Simulation summary

The Y-Hf pair (YLa–HfLa) in hexagonal La₂O₃ (charge +1, on the O site with 4 La at 2.37 to 2.45 Å) was studied in r²SCAN, where its O Bader charge (one atom, 1.3 Å from the defect center) equals -1.37 e, its average Bader charge of 2 O atoms 2.2 Å from the defect center equals -1.38 e, its average Bader charge of 2 O atoms 2.6 Å from the defect center equals -1.42 e, its O Bader charge (one atom, 2.9 Å from the defect center) equals -1.35 e, its La Bader charge (one atom, 3.1 Å from the defect center) equals 2.09 e and its O Bader charge (one atom, 3.1 Å from the defect center) equals -1.41 e.
A surface O atom (bonded to Mo of the adsorbate; 0.6 Å above the adsorbate-free surface's top heavy atom) beside intact adsorbed MoF6 on hydroxylated wurtzite ZnO(0001) (5.6 bridging OH/nm²) (coverage 0.92 per nm²) was studied in r2SCAN on r2SCAN+rVV10 geometries (remark: the slab has an unscreened polarization field; partly dissociated, with a bond stretched by over 18%; a bond of the surface opens; less sure, as electrons probably drifted into a level that the hole pulls down), where its Bader charge on core-ionised O, counting the hole's positive charge equals -0.58 e.
a single O atom inserted into amorphous Ti₄₇N₃₃O₂₀ (in one cell, at the most stable site, with nearby atoms Ti 1.94, Ti 1.99, Ti 2.12 Å away) was studied in r²SCAN (remark: a most stable site has a host atom moved to another place, and a lower one may have been missed; a learned potential made the glass), where its q_Bader(O) equals -1.30 e, its O partial volume (approx.) equals -1.1 Å³, its ΔM_tot upon adding one O atom equals -0.31 μB and its largest displacement magnitude among host atoms (on N) equals 2.14 Å.
The vacancy-Hf pair (VO–HfZr) in monoclinic ZrO₂ (charge +2, on the O site with 3 Zr at 2.05 to 2.16 Å) was studied in r²SCAN, where its O Bader charge (one atom, 1.8 Å from the defect center) equals -1.38 e, its O Bader charge (one atom, 2.0 Å from the defect center) equals -1.32 e, its O Bader charge (one atom, 2.1 Å from the defect center) equals -1.31 e, its O Bader charge (one atom, 2.5 Å from the defect center) equals -1.36 e, its O Bader charge (one atom, 2.7 Å from the defect center) equals -1.35 e and its Zr Bader charge (one atom, 2.9 Å from the defect center) equals 2.63 e.
A surface O atom (bonded to H and 2 Al, and to W of the adsorbate; 0.1 Å above the adsorbate-free surface's top heavy atom) beside the adsorbed product of the step O-H* + O-WCl4* → (O)2WCl3* + HCl (earlier: WCl5 binds at O-H and loses Cl as HCl) on hydroxylated α-Al₂O₃(0001) (15.3 bridging OH/nm²) (coverage 0.73 per nm²) was studied in r2SCAN on r2SCAN+rVV10 geometries (remark: the product may have lower forms), where its ground-state QTAIM charge of O equals -1.40 e and its Bader charge on core-ionised O, counting the hole's positive charge equals -0.92 e.
Within r2SCAN on r2SCAN+rVV10 geometries, an O atom (bonded to N, and to Al of the surface) of intact adsorbed N2O on pristine aluminum (111) substrate (coverage 0.91 per nm²) (remark: at best metastable, as a reacted form is lower) is found to have a ground-state QTAIM charge of O of -0.79 e, a Bader charge on core-ionised O, counting the hole's positive charge of -0.58 e and a core-hole-induced increase in the adsorbate's Bader electron count (overestimates CT) of 0.85.
An O atom (in C6MoO6; bonded to C; one of 2 alike) of reacted Mo(CO)6 (split into C5MoO5 (on Ta) and CO (on Ta)) on bare θ-TaN(0001), ending in Ta (coverage 1.12 per nm²) was studied in r2SCAN on r2SCAN+rVV10 geometries (remark: the surface is metastable, as it has a lower form; other products may be lower), where its ground-state QTAIM charge of O equals -1.13 e.
Within r²SCAN, C on O's site next to In on Hf's site in monoclinic HfO2 in P21/c (charge +3, on the O site with 3 Hf at 2.04 to 2.14 Å, atom: O with 1 C at 1.40 Å and 2 Hf at 2.13 to 2.18 Å, 1.4 Å from the defect) is found to have an O Bader charge q (ground state) of -1.26 e and a change in O Bader charge relative to the perfect crystal of 0.03 e.